| compound | symmetry | system | theory | remark | result |
|---|---|---|---|---|---|
| MgAl2CGe | #156 | under an applied pressure of 3 GPa | r2SCAN | - | density of states within about 0.2 eV of the Fermi level 0.120 states/eV per atom |
| La2MnAlO6 (lanthanum manganese aluminum oxide) | #123 | under an applied pressure of 12 GPa | PBE | doubtful | largest spin moment on one atom 2.755 μB |
| HfS2 (hafnium sulfide) | - | 2D sheet | HSE06@PBE | - | electron affinity 4.74 eV |
| SnGe4SSe4 | C2/m | +1.5% biaxial strain in the (001) plane, other dimensions held | PBEsol | - | mean distance to the nearest neighbour 2.741 Å; shortest distance from Sn to its first shell of neighbours 2.884 Å; longest distance from Sn to its first shell of neighbours 2.939 Å |
| InGaS2 | P3m1 | - | rev-vdW-DF2 | - | formation energy -0.64 eV per atom |
| Fe4CoPd intermetallic | #6 | - | r2SCAN | - | density of states within about 0.2 eV of the Fermi level 0.604 states/eV per atom; spin polarisation near the Fermi level -60.44 %; largest spin moment on one atom 2.933 μB |
| PbHgSSe | Pmm2 | - | PBE | - | density 7.626 g/cm³; mean distance to the nearest neighbour 2.742 Å; lattice constant a 4.414 Å; lattice constant b 5.801 Å; lattice constant c 4.412 Å; mean distance from the Hg site to its 2 nearest neighbours 2.533 Å |
| Si6Ge5Sn | #156 | -1% axial strain in the [0001] direction | PET-OMat-S (machine-learned potential) | - | volume 22.7 Å³ per atom |